Calculated properties

YSc5Ni2Zn4 in C2/m
functional: r²SCAN
mean distance from Sc to its 14 nearest neighbours: 3.054 Å
mean distance from Y to its 14 nearest neighbours: 3.075 Å